[r²SCAN+rVV10] amorphous Zr2Al2O7, reaction Al-O + H2 → Al-H + H-O of one molecule with one Al-O bond, lowest found in a search over such bonds (remark: barely checked against measurements; a learned potential made the glass; probably about 0.2 eV too low, to judge by coupled cluster on molecules; the search is unsure in glasses with a metal): E_TS (vs. free gas + empty glass) = 1.26 eV
[DFT (r2SCAN)] amorphous In-Ga-Zn-O (In:Ga:Zn = 1:4:1), O atom (bonded to 1 In, 1 Ga and 1 Zn; to 1 In, 2 Ga and 1 Zn without the defect; 2.98 Å from the defect) at an O vacancy with one H 2.6 Å away (charge -1; as H on metal; the missing O was bonded to 1 In and 2 Ga; the metals nearest to the vacant site are Ga at 1.4 Å, In at 1.9 Å, Ga at 2.1 Å, Zn at 3.1 Å and Ga at 3.4 Å) (remark: not checked against measurements; a learned potential made the glass; metals trap two of the electrons, and in HSE06 such forms are almost never as stable as charge +1; without the cell's charged background, about 0.2 eV higher per unit of positive charge; with the core hole its sign may differ): initial-state ΔBE(O 1s) vs. the O mean in the defect-free film = -0.29 eV, initial-state contribution to the O 1s binding energy shift, referenced to the same atom with no defect present = -0.25 eV
[r²SCAN on r²SCAN+rVV10 geometries] slab model of the orthorhombic Pca21 ZrO2 (101) surface (free-standing, 4 cation layers), polar axis c, with 3 H2O taken up on each face and 1 × (H⁺ taken off on the positive face and H⁺ added on the negative face) per 37 Å² cell (remark: not checked against measurements; the bare film is only metastable): total adsorption energy E_ads of H2O per cell, referenced to the clean film (negative = exothermic) = -8.769 eV
[r²SCAN+rVV10] LiF(100) surface, ligand transfer F* + B(NMe2)3 → NMe2* + BF(NMe2)2, which hands NMe2 to a top Li atom (originally bonded to 5 F), 1.18 nm² cell (remark: not checked against measurements; a surface atom is also pulled from its site; the product has a lower form): ΔE (separated reactants → separated products) = 3.21 eV, ΔE_des of the gaseous product = 0.91 eV
[HSE06-D3(BJ)//r²SCAN+rVV10] bare α-Al2O3(0001), etch step PF3(g) → F (on 1 Al) + PF2 (on 1 Al and 1 O), with the surface's Al-O parted (PF3 breaking its P-F bond), 1.37 nm² cell: theoretical HOMO–LUMO gap of the thin slab before the step, including surface states = 6.16 eV, position of the slab's highest filled level prior to reaction, with the vacuum level set to zero = -7.43 eV, energy of the lowest unoccupied state of the initial slab, referenced to vacuum = -1.28 eV, theoretical band gap of the thin slab at the transition state, including surface states = 5.11 eV, theoretical electronic band gap of the product-adsorbed thin slab, with surface states included = 6.18 eV
[r²SCAN-D4//ωB97X-D3(BJ)] the gas-phase ligand exchange WO2(C2H5)Cl + Zn(C2H5)2 → WO2(C2H5)2 + Zn(C2H5)Cl (remark: not checked against measurements): reaction enthalpy ΔH_r (298 K) = -23.8 kJ mol⁻¹
[r²SCAN+rVV10 with PBEsol's Born charges and ε∞] 8-formula-unit perovskite SrZrO3 cell containing 1 Sr in place of Zr and 1 vacant O site, lowest arrangement found, stress-free, space group P1, pseudocubic axes a ≤ b ≤ c, single domain at 0 K and fixed strain (remark: this method missed its lab check; the cell is polar, so this may be a frozen ferroelectric's response): average static dielectric constant = 32.1, static dielectric constant ε_0 in the a direction = 30.4, b-axis static dielectric constant = 34.1, c-axis static dielectric constant = 31.7
[ωB97M-V/C-PCM//B3LYP-D4] aqueous cleavage of the Si-Si bond of Si(OH)3-SiH2PH2 (a cluster model of phosphorus-doped silicon) by F⁻, 3 further explicit waters, etchant at 1 mol/L, associative path (remark: this method missed its lab check): Gibbs free energy of the reactant complex relative to the separated reactants at 25 °C = 2.4 kJ mol⁻¹, G_rel of the 1st TS (forming Si–F bond, 25 °C, zero at separated reactants) = 32.7 kJ mol⁻¹, G_rel of the intermediate (adduct, 25 °C, separated reactants as reference) = 17.8 kJ mol⁻¹, relative Gibbs free energy of transition state 2 at 25 °C (Si–Si bond cleavage and H transfer, separated reactants taken as zero) = 33.3 kJ mol⁻¹, relative free energy of the product complex (PC) at 25 °C, with the sum of the isolated reactants set to zero = -85.9 kJ mol⁻¹
[rev-vdW-DF2] Co(EtCp)2 adsorbed on Si-terminated CoSi2(111) precovered with 8.1 H per nm², 1.49 nm² cell (remark: the layer has a lower arrangement that the search missed): q_Bader(ads) = -0.39 e, adsorption-induced work function change = -0.47 eV, maximum harmonic vibrational wavenumber of the adsorbate = 3147 cm-1
[r²SCAN + T-matrix and Boltzmann transport] MgO, Cu interstitial (Cu_{i}), charge +2, 1 unpaired electron, no free-carrier scattering, 1e20 defects/cm³ (remark: this method missed its lab check on dopants that give free carriers; the defect's scattering is probably a little low; leaves out scattering by the defect's spin or reorientation; may not be converged in the phonon mesh): κ_L (300 K, massless defect, IFC perturbation only) = 30.6 W m⁻¹ K⁻¹
[r²SCAN ΔSCF on r²SCAN+rVV10 geometries] (111) facet of Y2O3 in the bixbyite structure, hydroxylated to 3.1 bridging OH per nm², C atom (in C6H6N; bonded to H and 2 C; C-C 1.38 to 1.40 Å; one of 2 alike) of the adsorbed product of the step OH* + aniline → NHPh* + H2O, coverage 0.52 per nm² (remark: not checked against measurements; the product may have lower forms): core-level C 1s binding-energy shift (relative to C bonded to H and 2 C in gaseous aniline, C-C 1.39 to 1.40 Å) = -0.91 eV, initial-state part of the C 1s shift (relative to C bonded to H and 2 C in gaseous aniline, C-C 1.39 to 1.40 Å) = 0.21 eV, final-state (screening) part of the C 1s shift (relative to C bonded to H and 2 C in gaseous aniline, C-C 1.39 to 1.40 Å) = -1.12 eV
[LAK ΔSCF on r²SCAN geometries] amorphous In-Zn-O with In:Zn = 1:3, Zn atom (with a share of the trapped electrons; neighbours O at 1.96, 2.01 and 2.01 Å; nearest metal Zn at 2.80 Å; 1.48 Å from the defect) at an O vacancy (charge 0; the missing O was bonded to 1 In and 3 Zn; nearest metals Zn at 1.5 Å, Zn at 1.5 Å, In at 2.1 Å, Zn at 2.5 Å and Zn at 3.0 Å) (remark: not checked against measurements; a learned potential made the glass; it may ionize in a larger cell): Zn 2p core-level shift (CLS) from the mean Zn binding energy in the pristine film = -0.03 eV
[transition-state theory on rev-vdW-DF2//r²SCAN+rVV10] α-quartz SiO2(0001) with 9.7 geminal silanols per nm², reaction O-H* + InMe3 → O-InMe2* + CH4 (first ligand exchange), 1.44 nm² cell (remark: r2SCAN+rVV10 missed its lab check on barriers): log10[k(300 °C)/s⁻¹], starting from the adsorbed state = 9.0, log10[k(400 °C)/s⁻¹], starting from the adsorbed state = 9.5
[r²SCAN ΔSCF on r²SCAN+rVV10 geometries] clean β-Si3N4(0001) surface, C atom (bonded to 3 H and C; C-C 1.51 Å) of intact adsorbed GaEt3, coverage 0.67 per nm² (remark: not checked against measurements; the surface is metastable, as it has a lower form; partly dissociated, with a bond stretched by over 18%; at best metastable, as a reacted form is lower): ΔBE(C 1s) vs. C bonded to 3 H and C in GaEt3(g) = 0.91 eV, initial-state part of the C 1s shift (relative to C bonded to 3 H and C in gaseous GaEt3) = 2.68 eV, core-hole screening (final-state) term of the C 1s binding energy shift w.r.t. C with 3 H and one C neighbors in gas-phase TEGa = -1.77 eV
[r²SCAN ΔSCF on r²SCAN+rVV10 geometries] F-covered anatase TiO2(101) surface with 5.2 nm⁻² terminal and 5.2 nm⁻² bridging F, O atom (bonded to H and C; donating an H bond to F) of intact adsorbed acetic acid, coverage 0.86 per nm² (remark: not checked against measurements): O 1s core-level shift (CLS) from the O with H and C as bonded neighbors in an isolated AcOH molecule = 0.48 eV, O 1s CLS, initial-state component, relative to O bonded to H and C in AcOH(g) = 2.03 eV, ΔE_FS(O 1s) relative to O bonded to H and C in gas-phase AcOH = -1.55 eV
[harmonic transition-state theory on optB88-vdW//rev-vdW-DF2] the reaction Rh(EtCp)(chd)* + O* → Rh(cyclo[CH2CHCHCHCHCH])(EtCp)* + OH* on Rh(100), chd: 1,3-cyclohexadiene (remark: the same calculation in rev-vdW-DF2 missed its lab check on barriers): lg(k_f/s⁻¹) at 200 °C, site-normalised, unit coverages = -1.4, lg(k_f/s⁻¹) at 300 °C, site-normalised, unit coverages = 1.1, lg(k_f/s⁻¹) at 400 °C, site-normalised, unit coverages = 2.9